First-principles data

[HSE06-D3(BJ)//r²SCAN+rVV10] amorphous HfO2 with 6.7 OH per 100 Å² of surface, reaction O-H* + Hf(NMe2)4 → O-Hf(NMe2)3* + HNMe2 (Hf(NMe2)4 = tetrakis(dimethylamido)hafnium) at a full inhibitor layer of pyrrole (bound by pyrrole + OH* → C4H4N* + H2O; 3.3 per nm²), less one molecule per cell,, cell footprint 1.19 nm² (remark: not checked against measurements; one patch of a glass that a learned potential made; the top may be a constrained point on the way into the layer): TS energy relative to separated reactants = -1.14 eV, change in transition-state energy due to the inhibitor (inhibited − uninhibited, most favorable site on each) = 0.92 eV
[optB88-vdW//rev-vdW-DF2] the reaction CH3C(CH)OH* + O* → CH3C(C)OH* + OH* on Ru(0001) (remark: the same calculation in rev-vdW-DF2 missed its lab check): activation energy Ea (reference: reactants adsorbed separately) = 1.35 eV
[binary-encounter-Bethe (BEB) theory on Hartree-Fock orbitals with an ωB97M-V threshold] gaseous 2-C4F6, name: hexafluoro-2-butyne (remark: not checked against measurements): Maxwellian electron-impact ionization rate coefficient at Te = 2 eV = 4.7e-17 m³/s, Maxwellian electron-impact ionization rate coefficient at Te = 3 eV = 5.7e-16 m³/s, Maxwellian electron-impact ionization rate coefficient at Te = 5 eV = 5.4e-15 m³/s, Maxwellian electron-impact ionization rate coefficient at Te = 10 eV = 4.2e-14 m³/s
[ωB97M-V//ωB97X-D3(BJ)] the gas-phase dissociative electron attachment e⁻ + Ir(C5Me5)(cod) → Ir(cod)⁻ + C5Me5, cod: 1,5-cyclooctadiene (remark: not checked against measurements): reaction threshold energy from thermochemistry at 0 K = 4.81 eV
[r²SCAN molecular dynamics] p(2×2) asymmetric-dimer model of clean Si(100), one impact of a neutral 5 eV H atom, snapshot at peak force on a projectile launched straight down at a 0 K slab, toward a spot 0.1 Å from the highest Si atom, on a line 0.10 Å from a top Si and 1.82 Å from another Si 1.4 Å below the top (remark: one trajectory, not a mean): force felt by the impacting particle = 40.8 eV/Å, nearest-neighbour projectile–Si separation dNN = 0.91 Å, projectile position along the inward surface normal, with the highest host atom as zero = -0.90 Å, kinetic energy of the projectile = 0.12 eV
[PBEsol + Landauer transport] fcc Cu(111) / 1 atomic plane of hcp Ru(0001) / fcc Cu(111) junction, bottom-up layer order, 13:12:13 surface meshes in the common cell, largest strain 1.8%, in-plane misorientation of close-packed rows 16° between layers 1 and 2 and 16° between layers 2 and 3, crystal axes of the two leads aligned (remark: the same calculation in r2SCAN missed its lab check on sharp joins of pure metals; an idealized interface; a layer is distorted or partly rebuilt; its magnetic state is unsure; a lower structure may exist): specific resistance for spin-up electrons = 0.894 fΩ m², RA_↓ = 0.894 fΩ m²
[r²SCAN+rVV10//rev-vdW-DF2] layer of adsorbed C2H5 on aluminum-terminated Al3Ti (110), 1.4 nm² of surface per periodic cell (remark: not checked against measurements; the surface itself rearranges; may be far too high, as forms that rebuild the surface were set aside): average formation energy per adsorbate with respect to CH4 and H2 gases, 8.6 adsorbates/nm² = 1.74 eV
[binary-encounter-Bethe (BEB) theory on Hartree-Fock orbitals with an ωB97M-V threshold] gaseous AgCl(N2), name: chloro(dinitrogen)silver (remark: not checked against measurements; Hartree-Fock's electronic state may differ from DFT's): total electron-impact ionization cross section at 10 eV = 0.0681 Å², total electron-impact ionization cross section at 12 eV = 0.877 Å², total electron-impact ionization cross section at 15 eV = 2.09 Å², total electron-impact ionization cross section at 20 eV = 4.25 Å², total electron-impact ionization cross section at 30 eV = 7.50 Å², total electron-impact ionization cross section at 50 eV = 10.3 Å²
[B2GP-PLYP-D3(BJ)//ωB97X-D3(BJ)] gaseous BClI, name: chloroiodoboron: adiabatic ionization energy = 6.96 eV
[DFT-r2SCAN] Bi-doped SiGe (F-43m, 6.25% of Ge sites substituted, 1.5×10²¹ cm⁻³), chemically ordered alloy, periodic neutral impurities, r2SCAN lattice of the undoped host, spin-orbit coupling neglected (remark: not checked against measurements): band velocity at EF normalised to the undoped value after correction for band folding by the dopant array = 1.02, band-unfolding weight on the Fermi surface = 83 %, proportion of the band's wavefunction weight on Bi sites at E = EF = 9.1 %, projection of the pristine host band onto the atom the dopant replaces, at the Fermi surface = 3.2 %
[LAK with a full core hole on r²SCAN geometries] underdense amorphous InGaZnO4 of density 5.24 g/cm³, O atom (neighbours Zn at 1.97 Å (which has 4 O), In at 2.07 Å (6 O), In at 2.14 Å (5 O)), pristine, quenched model 3, 1 eV broadening, energies calibrated against the measured ZnO peak (remark: such values missed their lab check; a learned potential made the glass): X-ray absorption peak energy Ep (O K edge, 5th of 5 peaks) = 547.0 eV
[DFT-HSE06] β-silicon nitride, complex of a nitrogen monovacancy and an oxygen substitutional on nitrogen, global-minimum configuration found for each charge state (remark: the supercell may bias an open shell's anisotropy; not checked against measurements): lowest principal value of the defect elastic dipole, q = -1, Fermi energy at the valence-band maximum (expansion positive) = -10.9 eV, middle eigenvalue of the elastic dipole tensor, charge state -1, EF at the valence band maximum (positive for lattice expansion) = 1.5 eV, elastic dipole tensor, max. principal value (q = -1, EF at VBM, > 0 for expansion) = 11.9 eV
[DFT-r2SCAN] amorphous mixed oxide of indium, gallium and zinc in the atomic proportions 2:3:1, O atom (bonded to 1 In and 2 Ga; 3.50 Å from the defect) at interstitial H (charge -1; as a hydroxyl; nearest metals Ga at 2.3 Å, Ga at 2.4 Å, Ga at 2.5 Å, In at 2.5 Å and In at 2.8 Å) (remark: not checked against measurements; a learned potential made the glass; it may ionize in a larger cell; metals trap two of the electrons, and in HSE06 such forms are almost never as stable as charge +1; without the cell's charged background, about 0.2 eV higher per unit of positive charge; with the core hole its sign may differ): initial-state O 1s core-level shift (CLS) from the mean O binding energy in the defect-free film = -0.32 eV, initial-state O 1s core-level binding energy shift relative to the same atom in the defect-free structure = -0.13 eV
[r²SCAN+rVV10] polar orthorhombic (Pca2_1) Hf0.5Zr0.5O2, Al on 6.25% of cation sites, Y on 6.25% of cation sites, compensating O vacancies on 3.12% of O sites, unstressed, disorder represented by a single Hf14Zr14Al2Y2O62 quasirandom cell: εr^S (static, mean) = 26.2, εa at fixed strain (static, long axis) = 20.4, ε22(0), electronic plus ionic, at fixed strain = 26.0, clamped static relative permittivity along the polar axis c = 32.3
[r²SCAN+rVV10] tetragonal (P42/nmc) ZrO2 with Sr on 3.12% of the cation sites and compensating vacancies on 1.56% of the O sites, clamped to the polar phase's (111) plane at +1% biaxial strain, in its own lowest orientation, one quasi-random Zr31SrO63 cell: effective coordination number of Sr = 7.5, average bond distance of Sr to its bonded neighbors = 2.487 Å, effective coordination number of Zr = 6.4, average bond distance of Zr to its bonded neighbors = 2.148 Å, effective coordination number of O = 3.2, average bond distance of O to its bonded neighbors = 2.152 Å
[transition-state theory on HSE06-D3(BJ)//r²SCAN+rVV10] model SiOCH: methylated a-SiO2, 2.8 Si-CH3 nm⁻², 1.4 OH nm⁻², reaction O-[C3H9Si]* + Ru(EtCp)2 → O-Ru(EtCp)* + [C3H9Si]EtCp (Ru(EtCp)2 = bis(ethylcyclopentadienyl)ruthenium) at a full inhibitor layer of (dimethylamino)trimethylsilane (bound by SiMe3(NMe2) + H* → SiC3H9* + C2H7N; 0.7 per nm²), 10 Pa gas pressure, 1.45 nm² cell (remark: not checked against measurements; a higher saddle may lie on the way; from a constrained structure, not a true saddle; one patch of a glass that a learned potential made; the slab may have a lower form; with estimated vibrations): log10 of the site-normalised net rate (s⁻¹) at 150 °C, parallel reactions not considered = -40.4, log10 of the site-normalised net rate (s⁻¹) at 250 °C, parallel reactions not considered = -32.9, log10 of the site-normalised net rate (s⁻¹) at 350 °C, parallel reactions not considered = -27.8
[r²SCAN+rVV10] GaF3 bulk (R-3c), etch reaction GaF3(s) + 3 Hacac(g) → Ga(acac)3(g) + 3 HF(g): energy of the overall reaction per atom removed = 1.65 eV
[PBE0-D3(BJ)//ωB97X-D3(BJ)] IrF2 + O⁻ channel of DEA to gaseous IrOF2 (remark: not checked against measurements; includes a large, rough spin-orbit shift): reaction threshold energy from thermochemistry at 0 K = 2.74 eV
[r²SCAN + T-matrix and Boltzmann transport] zinc-blende gallium arsenide (F-43m), sodium substitutional on gallium, defects of charge -2 at 1×10²⁰ cm⁻³, 300 K, single-mode relaxation time approximation, no scattering by free electrons or holes (remark: this method missed its lab check on dopants that give free carriers; the defect's scattering is probably a little low): phonon frequency at 50% cumulative lattice thermal conductivity = 2.1 THz, Λph at 50% cumulative κph = 84 nm
[HSE06 on r²SCAN geometries] amorphous mixed oxide of indium, gallium and zinc in the atomic proportions 1:1:2, Ga atom (bonded to 5 O; 3.82 Å from the defect) at interstitial H (charge -1; as H on metal; nearest metals Zn at 1.7 Å, Zn at 1.7 Å, Zn at 2.7 Å, In at 2.9 Å and Zn at 3.0 Å) (remark: such values missed their lab check; a learned potential made the glass; usually not the lowest form at this charge): C_Q(⁷¹Ga) = 9.2 MHz
[r²SCAN on r²SCAN+rVV10 geometries] amorphous SiN:H containing 20 at.% hydrogen (modeled as Si44N62H26), one CO molecule, at the bottleneck in one periodic cell, closest contact 2.24 Å between C of the gas and H of the glass, opening centred 1.66 Å from the nearest atom of the undisturbed structure (remark: not checked against measurements; the glass is a bond-switching model; bonds of the glass change; for the intact gas, which may also react with the glass; the gas reacts beyond the saddle): activation energy for permeation, from the gas phase to the top of the easiest path through the glass = 2.93 eV, ETS − E_min for diffusion (TS: highest point of the easiest path through the glass, min: lowest-energy site) = 2.32 eV
[BEEF-vdW on rescaled rev-vdW-DF2 geometries] Ge in place of one Rh atom 1.8 Å below the Rh(100) surface (remark: the same calculation in rev-vdW-DF2 missed its lab check on pure metals): substitution energy E_sub (Ge on the Rh site, elemental solid reference states) = -0.83 eV, energy of the impurity at this site relative to the same kind of site 3.7 Å deep (negative means more stable here) = -0.22 eV
[CCSD(T)//ωB97X-D3(BJ)] dissociative electron attachment to gas-phase HONO producing NO⁻ and OH, parent molecule: nitrous acid (remark: not checked against measurements): reaction threshold energy from thermochemistry at 0 K = 2.00 eV
[r²SCAN-D4//ωB97X-D3(BJ)] gas-phase dissociative ionization e⁻ + styrene → C8H7⁺ (SMILES [CH]=Cc1ccccc1) (rearranged) + H + 2 e⁻: reaction threshold energy from thermochemistry at 0 K = 10.89 eV